Simulation summary

Task: estimate the r2SCAN meta-GGA result for Au₇Zn₃ (C2/m, no. 12).
Answer: C11 169 GPa, C12 139 GPa, C13 105 GPa, C22 158 GPa, C23 127 GPa and C33 182 GPa

Task: estimate the r2SCAN+rVV10 result for C₁₅H₁₆O₄ (P2₁, no. 4).
Answer: a-axis electron effective mass 3.8 m₀

Q: What does r2SCAN meta-GGA give for Ba₂WO₃F₄ (Cc, no. 9)?
A: The number of 5p electrons per barium atom in filled states is 6.0, the normalized first moment of the occupied Ba 5p projected density of states about the VBM is -9.02 eV, the number of 5d electrons per tungsten atom in filled states is 3.0, the normalized first moment of the occupied W 5d projected density of states about the VBM is -3.58 eV, the number of 2p electrons per oxygen atom in filled states is 4.8 and the normalized first moment of the occupied O 2p projected density of states about the VBM is -1.75 eV.

Task: estimate the r2SCAN meta-GGA result for Hf₃Ti₂Ir₃ (P6₃/mcm, no. 193).
Answer: unscreened plasma frequency 2.70 eV, RMS Fermi velocity 2.25 ×10⁵ m/s, resistivity–mean free path product (ρλ) 16.8 ×10⁻¹⁶ Ω m², smallest intraband plasma frequency 1.98 eV, largest principal plasma frequency 3.74 eV and resistivity scaling figure of merit ρλ for the best axis 9.75 ×10⁻¹⁶ Ω m²

Q: What does r2SCAN meta-GGA give for Y₂Au₂Al₃ (C2/m, no. 12)?
A: The interband contribution to ε_2 at 0.5 eV is 58, the interband contribution to ε_2 at 0.75 eV is 56, the interband contribution to ε_2 at 1 eV is 47, the interband contribution to ε_2 at 1.25 eV is 36, the interband contribution to ε_2 at 1.5 eV is 26 and the interband contribution to ε_2 at 2 eV is 19.

Q: What does r2SCAN meta-GGA give for MgFe₃P₂ (C2/m, no. 12)?
A: The average Bader volume of Mg is 5.7 Å³, the average Bader volume of Fe is 11.7 Å³ and the average Bader volume of P is 18.6 Å³.

Task: estimate the r2SCAN meta-GGA result for LaY2Co2B2N3 (I4/mmm).
Answer: C11 296 GPa, C12 130 GPa, C13 117 GPa, C33 283 GPa, C44 90.3 GPa and C66 125 GPa

Q: What does r2SCAN meta-GGA give for KRaYB₆O₁₂ (R3, no. 146)?
A: The computed spin-orbit-corrected direct band-gap energy is 5.83 eV.

Task: estimate the r2SCAN meta-GGA result for Sr2Pt4In3Ga (P-4m2).
Answer: number of 4s electrons per gallium atom in filled states 1.3, mean energy of the filled gallium 4s states measured from the Fermi level -6.25 eV, number of 4p electrons per gallium atom in filled states 2.2 and mean energy of the filled gallium 4p states measured from the Fermi level -3.06 eV

Task: estimate the r2SCAN+rVV10 result for Cd₃SeS₂ (Fdd2, no. 43).
Answer: dE_g/dP 38.2 meV/GPa, computed derivative of the band gap with respect to ln V -2.29 eV, computed logarithmic volume derivative of the minimum direct bandgap -2.29 eV and inverse volume compressibility 59.9 GPa

Q: What does r2SCAN meta-GGA give for SrSiN₂ (I4̄2d, no. 122)?
A: The conduction-band effective mass is 1.30 m₀.

Task: estimate the r2SCAN meta-GGA result for La₅AgAl₄ (P4/mmm, no. 123).
Answer: La 5d PDOS at E_F (states/eV/La atom) 0.57, La 4f PDOS at E_F (states/eV/La atom) 0.079, Ag 4d PDOS at E_F (states/eV/Ag atom) 0.060 and Al 3p PDOS at E_F (states/eV/Al atom) 0.29

Q: What does r2SCAN meta-GGA give for BaCaSbF₇ (P2₁/c, no. 14)?
A: The number of 5p electrons per barium atom in filled states is 6.0, the normalized first moment of the occupied Ba 5p projected density of states about the VBM is -10.05 eV, the number of 5s electrons per antimony atom in filled states is 1.6, the normalized first moment of the occupied Sb 5s projected density of states about the VBM is -5.17 eV, the number of 5p electrons per antimony atom in filled states is 1.2 and the normalized first moment of the occupied Sb 5p projected density of states about the VBM is -3.95 eV.

Q: What does HSE06 hybrid DFT give for Mg5MnO6 (C2/m)?
A: The computed E_g is 4.26 eV.

Task: estimate the r2SCAN+rVV10 result for NaScSn₂Cl₈ (P2/m, no. 10).
Answer: E above hull 47 meV atom⁻¹, cohesive energy 3.66 eV atom⁻¹, ρ 2.99 g/cm3 and ΔH_f (incl. SOC) -1.755 eV atom⁻¹

Task: estimate the r2SCAN meta-GGA result for Mg3ZnGa3Ge2 (P-62m).
Answer: Bader partial charge averaged over Mg sites 1.59 e, Bader partial charge averaged over Zn sites -0.72 e, Bader partial charge averaged over Ga sites -0.25 e and Bader partial charge averaged over Ge sites -1.65 e

Task: estimate the r2SCAN meta-GGA result for K3ClF6 (P21/c).
Answer: average Bader volume of K 20.5 Å³, average Bader volume of Cl 15.7 Å³ and average Bader volume of F 17.2 Å³

Task: estimate the r2SCAN meta-GGA result for FeZn3 (P63/mmc).
Answer: number of 3d electrons per iron atom in filled states 7.0, mean energy of the filled iron 3d states measured from the Fermi level -2.41 eV, number of 3d electrons per zinc atom in filled states 10 and mean energy of the filled zinc 3d states measured from the Fermi level -7.67 eV

Task: estimate the r2SCAN+U result for FeGeO₃ (iron metagermanate) (C2/c, no. 15).
Answer: electron effective mass at 29° from the normal to the ab plane 0.36 m₀ and effective electron mass m*_e (⊥ to that direction) 0.39 m₀

Q: What does r2SCAN+rVV10 give for EuV₂O₂F₈ (P1̄, no. 2)?
A: The average Bader volume of Eu is 15.7 Å³, the average Bader volume of V is 6.7 Å³, the average Bader volume of O is 15.6 Å³ and the average Bader volume of F is 13.0 Å³.

Q: What does r2SCAN+rVV10 give for C₆H₁₄ClGdN₁₀O₇ (P1̄, no. 2)?
A: The bulk/shear modulus ratio is 1.98, the speed of longitudinal sound waves is 3.98 km s⁻¹, the transverse sound velocity is 2.19 km s⁻¹, the Debye velocity is 2.44 km s⁻¹, the Debye temperature is 339 K and the κ_ph,min is 1.0 W/(m·K).

Task: estimate the r2SCAN shifted to the HSE06 gap result for Ca₂TiGeO₆ (P4/mmm, no. 123).
Answer: absorption threshold for vertical transitions at α = 1 μm⁻¹ 4.75 eV, computed absorption onset energy minus bandgap 0.52 eV, absorption threshold for vertical transitions at α = 10 μm⁻¹ 5.21 eV, optical absorption coefficient for vertical transitions at a wavelength of 589 nm 0.00 per μm and ideal solar cell efficiency for a 0.5 μm thick absorber with direct absorption only 0.0 %

Task: estimate the r2SCAN meta-GGA result for Ca₂MgGeN (P4/mmm, no. 123).
Answer: rigidity modulus 51.6 GPa, elastic modulus 123 GPa, Poisson's ratio ν 0.19, ρ 3.21 g/cm3, inverse volume compressibility 65.5 GPa and universal anisotropic index 0.31

Task: estimate the r2SCAN+rVV10 result for PbTcO₄F (C2/m, no. 12).
Answer: hole effective mass along a direction 11° from [101] 1.2 m₀, effective hole mass parallel to b 1.4 m₀ and hole effective mass along a direction 6° from [101̄] 1.6 m₀

Task: estimate the r2SCAN meta-GGA result for AgHg2GaS4 (I-42m).
Answer: B_0 63 GPa

Task: estimate the r2SCAN+U result for SrCoOsO₆ (P312, no. 149).
Answer: E above hull 20 meV atom⁻¹, ρ 6.13 g/cm3 and ΔH_f (incl. SOC) -1.711 eV atom⁻¹

Task: estimate the r2SCAN meta-GGA result for Ca₂MgNpN₄ (I4/mmm, no. 139).
Answer: E above hull 46 meV atom⁻¹, cohesive energy 4.99 eV atom⁻¹, ρ 5.98 g/cm3 and ΔH_f (incl. SOC) -1.337 eV atom⁻¹

Q: What does r2SCAN meta-GGA give for Ti8IrSi2 (C2/m)?
A: The V_zz(Si) is 1.47 ×10²¹ V/m² and the electric field gradient asymmetry η at the silicon nucleus is 0.97.

Q: What does r2SCAN+rVV10 shifted to the HSE06 gap give for C₁₅H₁₁ClO₂ (P2₁, no. 4)?
A: The n(0) is 1.78, the optical permittivity ε_opt is 3.18, the real part of the complex refractive index at 589 nm is 1.83, the zero-frequency electronic birefringence Δn(0) is 0.063, the optical birefringence at 589 nm is 0.070 and the constringence is 25.

Q: What does r2SCAN+U give for BaVF₅ (P2₁2₁2₁, no. 19)?
A: The d_NN(V–F) is 1.89 Å and the d_NN(Ba–F) is 2.66 Å.

Q: What does r2SCAN meta-GGA give for Ti₁₀VBi₅ (I422, no. 97)?
A: The E_form is -0.18 eV atom⁻¹.

Q: What does r2SCAN meta-GGA give for EuCm3V4O16 (C222)?
A: The DOS effective mass m_d* of the conduction band is 15 m₀, the 300 K effective density of conduction-band states N_C is 1.5e+21 cm^-3, the energy separation to the next conduction band of the same spin is 2.42 eV, the absolute energy difference between the majority- and minority-spin conduction band edges is 2.53 eV, the hole effective mass is 12 m₀ and the m*_DOS,h is 13 m₀.